{"compound": "melt-quenched amorphous InGaZnO4 (quench rate 3 K/ps)", "system": "O atom (bonded to 2 Ga and 1 Zn; 3.73 Å from the defect) at interstitial H (charge -1; as H on metal; nearest metals In at 1.8 Å, Ga at 1.9 Å, Ga at 2.5 Å, Ga at 2.8 Å and In at 3.8 Å)", "method": "HSE06 on r2SCAN geometries", "remark": "such values missed their lab check; a learned potential made the glass; usually not the lowest form at this charge; includes a lasting rearrangement of the glass", "¹⁷O C_Q [MHz]": 3.24}
{"compound": "reaction Ti(Cp)* + H* → Ti* + CpH* on Si-terminated TiSi(210) (axes b < c < a)", "method": "optB88-vdW//rev-vdW-DF2", "remark": "the same calculation in rev-vdW-DF2 missed its lab check; a lower minimum lies just before the saddle; only an estimate, as no saddle converged", "barrier height from the separately adsorbed reactants [eV]": 2.72}
{"compound": "amorphous SiO2 with one OH group per six Si atoms (Si36O75H6 model)", "system": "reaction Si-OH + HCl → Si-Cl + H2O of one molecule with one Si-OH bond, at the bond with the lowest transition state found", "method": "rev-vdW-DF2 on r2SCAN+rVV10 geometries", "remark": "barely checked against measurements; the glass is a bond-switching model; probably about 0.2 eV too low, to judge by coupled cluster on molecules", "activation energy Ea from the lowest-energy pre-reaction state at the bond [eV]": 0.87}
{"compound": "Cu2O(100) slab with 5.6 bridge-bonded OH per nm² (native Cu oxide model)", "system": "bis(ethylcyclopentadienyl)ruthenium adsorbed on a full inhibitor layer of acetic acid (bound by AcOH + OH* → C2H3O2* + H2O; 5.6 per nm²), 1.43 nm² cell, gas at 10 Pa", "method": "transition-state theory on r2SCAN+rVV10", "remark": "not checked against measurements; with estimated vibrations", "lg θeq for molecular adsorption at 250 °C, with no reactions considered": -9.0}